First-principles data

Formula	System	Theory	Remark	Core-level Mo 3d5/2 binding energy (from the Fermi level, calibrated to one measured line) [eV]	Core-level Mo 3d5/2 binding-energy shift (relative to the substrate's own line) [eV]	Initial-state part of the Mo 3d5/2 shift (relative to the substrate's own line) [eV]	Final-state (screening) part of the Mo 3d5/2 shift (relative to the substrate's own line) [eV]
bare Mo(110)	surface Mo atom (bonded to H and 10 Mo, and to S of the adsorbate; 0.1 Å above the adsorbate-free surface's top heavy atom) beside reacted MeSH (split into CH3S (on Mo) and H (on Mo)), coverage 0.89 per nm²	r2SCAN ΔSCF on r2SCAN+rVV10 geometries	its lab check passed, but had no case like this; other products may be lower	227.82	-0.07	0.00	-0.07